First-principles data

1. InP in F-43m, in shear on (110) along [1-10], other stresses relaxed: r²SCAN min. In-P distance at max. stress (neighbors defined at zero strain) 2.6 angstrom, largest separation of initially neighbouring indium and phosphorus atoms at the highest stress reached 2.61 angstrom